Calculated properties

Sr5Nb5O17 (Pnnm)
functional: r²SCAN
remark: metallic, and in good metals electrons carry most of the heat
B/G: 1.78
longitudinal sound velocity: 6.26 km s⁻¹
speed of sound (transverse waves): 3.55 km s⁻¹
average sound velocity: 3.94 km s⁻¹
Debye temperature: 490 K
minimum lattice thermal conductivity: 1.3 W/mK

La₂Rh₅InB₂ (P4/mbm, tetragonal)
functional: r²SCAN
remark: metallic, and in good metals electrons carry most of the heat
B/G: 2.89
longitudinal sound velocity: 4.79 km s⁻¹
speed of sound (transverse waves): 2.33 km s⁻¹
average sound velocity: 2.62 km s⁻¹
Debye temperature: 310 K
minimum lattice thermal conductivity: 0.83 W/mK

TaNiAu (C2/m, monoclinic)
functional: r²SCAN
remark: metallic, and in good metals electrons carry most of the heat
B/G: 3.52
longitudinal sound velocity: 4.28 km s⁻¹
speed of sound (transverse waves): 1.94 km s⁻¹
average sound velocity: 2.19 km s⁻¹
Debye temperature: 264 K
minimum lattice thermal conductivity: 0.75 W/mK

Y₃TaO₇ (C222₁, orthorhombic)
functional: r²SCAN
B/G: 1.70
longitudinal sound velocity: 6.45 km s⁻¹
speed of sound (transverse waves): 3.70 km s⁻¹
average sound velocity: 4.11 km s⁻¹
Debye temperature: 517 K
minimum lattice thermal conductivity: 1.4 W/mK

Ca₃La₂Rh₂ (C2/m, monoclinic)
functional: r²SCAN
remark: metallic, and in good metals electrons carry most of the heat
B/G: 1.85
longitudinal sound velocity: 3.41 km s⁻¹
speed of sound (transverse waves): 1.91 km s⁻¹
average sound velocity: 2.13 km s⁻¹
Debye temperature: 203 K
minimum lattice thermal conductivity: 0.41 W/mK

Cr₃Co₃B₄ (Amm2, orthorhombic)
functional: r²SCAN
remark: metallic, and in good metals electrons carry most of the heat
B/G: 1.45
longitudinal sound velocity: 7.72 km s⁻¹
speed of sound (transverse waves): 4.63 km s⁻¹
average sound velocity: 5.12 km s⁻¹
Debye temperature: 740 K
minimum lattice thermal conductivity: 2.2 W/mK

NaZnHP₂O₇ (P1̄, triclinic)
functional: r²SCAN
B/G: 1.84
longitudinal sound velocity: 5.78 km s⁻¹
speed of sound (transverse waves): 3.24 km s⁻¹
average sound velocity: 3.61 km s⁻¹
Debye temperature: 487 K
minimum lattice thermal conductivity: 1.4 W/mK

Ta4Nb4Rh (I4/mmm)
functional: r²SCAN
remark: metallic, and in good metals electrons carry most of the heat
B/G: 3.23
longitudinal sound velocity: 4.77 km s⁻¹
speed of sound (transverse waves): 2.23 km s⁻¹
average sound velocity: 2.51 km s⁻¹
Debye temperature: 289 K
minimum lattice thermal conductivity: 0.77 W/mK

MoRh₂Al₈ (Immm, orthorhombic)
functional: r²SCAN
remark: metallic, and in good metals electrons carry most of the heat
B/G: 1.59
longitudinal sound velocity: 7.23 km s⁻¹
speed of sound (transverse waves): 4.23 km s⁻¹
average sound velocity: 4.69 km s⁻¹
Debye temperature: 566 K
minimum lattice thermal conductivity: 1.4 W/mK

layered monoclinic germanium(IV) sulfide
functional: r²SCAN+rVV10
B/G: 1.37
longitudinal sound velocity: 3.19 km s⁻¹
speed of sound (transverse waves): 1.94 km s⁻¹
average sound velocity: 2.15 km s⁻¹
Debye temperature: 216 K
minimum lattice thermal conductivity: 0.45 W/mK
measured: GeS2 (amorphous): Debye temperature 170 K (low-temperature limit)

La8Ir3PdAu4 (R-3m)
functional: r²SCAN
remark: metallic, and in good metals electrons carry most of the heat
B/G: 2.59
longitudinal sound velocity: 3.21 km s⁻¹
speed of sound (transverse waves): 1.62 km s⁻¹
average sound velocity: 1.82 km s⁻¹
Debye temperature: 178 K
minimum lattice thermal conductivity: 0.39 W/mK

LiCaSb (Pnma, orthorhombic)
functional: r²SCAN
B/G: 1.29
longitudinal sound velocity: 4.51 km s⁻¹
speed of sound (transverse waves): 2.78 km s⁻¹
average sound velocity: 3.07 km s⁻¹
Debye temperature: 314 K
minimum lattice thermal conductivity: 0.66 W/mK

ScRu5Ga4 (P4/mmm)
functional: r²SCAN
remark: metallic, and in good metals electrons carry most of the heat
B/G: 2.28
longitudinal sound velocity: 5.72 km s⁻¹
speed of sound (transverse waves): 3.01 km s⁻¹
average sound velocity: 3.37 km s⁻¹
Debye temperature: 415 K
minimum lattice thermal conductivity: 1.1 W/mK

Sc₃NbMn₈ (P1, triclinic)
functional: r²SCAN
remark: metallic, and in good metals electrons carry most of the heat
B/G: 1.11
longitudinal sound velocity: 5.15 km s⁻¹
speed of sound (transverse waves): 3.29 km s⁻¹
average sound velocity: 3.62 km s⁻¹
Debye temperature: 424 K
minimum lattice thermal conductivity: 1.0 W/mK

Hf6GaSb2 (P-62m)
functional: r²SCAN
remark: metallic, and in good metals electrons carry most of the heat
B/G: 1.92
longitudinal sound velocity: 4.23 km s⁻¹
speed of sound (transverse waves): 2.34 km s⁻¹
average sound velocity: 2.61 km s⁻¹
Debye temperature: 282 K
minimum lattice thermal conductivity: 0.65 W/mK

Pd₂Ag₃Au₆ (C2/m, monoclinic)
functional: r²SCAN
remark: metallic, and in good metals electrons carry most of the heat
B/G: 4.72
longitudinal sound velocity: 3.46 km s⁻¹
speed of sound (transverse waves): 1.41 km s⁻¹
average sound velocity: 1.59 km s⁻¹
Debye temperature: 185 K
minimum lattice thermal conductivity: 0.53 W/mK

K₄Ni₃O₆ (P1, triclinic)
functional: r²SCAN+U
B/G: 2.25
longitudinal sound velocity: 4.43 km s⁻¹
speed of sound (transverse waves): 2.34 km s⁻¹
average sound velocity: 2.62 km s⁻¹
Debye temperature: 308 K
minimum lattice thermal conductivity: 0.79 W/mK

ordered Sr₁.₅Ca₀.₅Pt (C2/m, monoclinic)
functional: r²SCAN
remark: metallic, and in good metals electrons carry most of the heat
B/G: 1.96
longitudinal sound velocity: 2.92 km s⁻¹
speed of sound (transverse waves): 1.61 km s⁻¹
average sound velocity: 1.80 km s⁻¹
Debye temperature: 164 K
minimum lattice thermal conductivity: 0.32 W/mK

Co₇Al₁₂ (P1̄, triclinic)
functional: r²SCAN
remark: metallic, and in good metals electrons carry most of the heat
B/G: 1.51
longitudinal sound velocity: 7.57 km s⁻¹
speed of sound (transverse waves): 4.49 km s⁻¹
average sound velocity: 4.97 km s⁻¹
Debye temperature: 632 K
minimum lattice thermal conductivity: 1.7 W/mK

SrV₂(P₂O₇)₂ (P1̄, triclinic)
functional: r²SCAN+U
B/G: 1.83
longitudinal sound velocity: 6.04 km s⁻¹
speed of sound (transverse waves): 3.40 km s⁻¹
average sound velocity: 3.78 km s⁻¹
Debye temperature: 487 K
minimum lattice thermal conductivity: 1.3 W/mK

ErAs (Fm-3m)
functional: r²SCAN
remark: metallic, and in good metals electrons carry most of the heat
B/G: 1.39
longitudinal sound velocity: 4.46 km s⁻¹
speed of sound (transverse waves): 2.70 km s⁻¹
average sound velocity: 2.98 km s⁻¹
Debye temperature: 309 K
minimum lattice thermal conductivity: 0.66 W/mK

Ag2SnTe2S (Cmc21)
functional: r²SCAN+rVV10
B/G: 3.84
longitudinal sound velocity: 3.27 km s⁻¹
speed of sound (transverse waves): 1.44 km s⁻¹
average sound velocity: 1.63 km s⁻¹
Debye temperature: 156 K
minimum lattice thermal conductivity: 0.36 W/mK

BaSr2CaAg (P4/mmm)
functional: r²SCAN
remark: metallic, and in good metals electrons carry most of the heat
B/G: 1.74
longitudinal sound velocity: 3.08 km s⁻¹
speed of sound (transverse waves): 1.76 km s⁻¹
average sound velocity: 1.95 km s⁻¹
Debye temperature: 160 K
minimum lattice thermal conductivity: 0.28 W/mK

CeAsS (Pnma, orthorhombic)
functional: r²SCAN
remark: metallic, and in good metals electrons carry most of the heat
B/G: 1.45
longitudinal sound velocity: 4.76 km s⁻¹
speed of sound (transverse waves): 2.85 km s⁻¹
average sound velocity: 3.16 km s⁻¹
Debye temperature: 330 K
minimum lattice thermal conductivity: 0.72 W/mK